According to r2SCAN meta-GGA, Th segregant at the Σ11 (113)[11̄0] STGB in fcc Ir (energetically preferred site, 0.86 nm² of boundary area per solute atom) has a d_min(Th-Ir) at the Th solute of 2.79 Å, a Bader partial charge of the Th impurity atom of 1.75 e and a Voronoi polyhedral volume of the Th solute atom of 16.8 Å^3.
At the r2SCAN+rVV10 level, a surface Si atom (bonded to 3 Co and 3 Si, and to C of the adsorbate; level with the adsorbate-free surface's top heavy atom) beside reacted CF3 (split into CF2 (on Co and Si) and F (on Si)) on CoSi₂(111) without adsorbates, its outer trilayer consisting of one Co plane between two Si planes (areal coverage of 0.91 per square nanometer) (remark: other products may be lower) shows a minimum bond distance r_min(Si–Co) of 2.23 Å, a longest Si-Co bond distance of 2.36 Å, a length of the shortest silicon–silicon bond of 2.58 Å, a d_max(Si–Si) of 2.60 Å and a bond length between surface Si and adsorbate C of 1.93 Å.